## RbNaZn₃O₄ in #8
MACE-MPA-0 (machine-learned potential) results
bulk modulus K: 72 GPa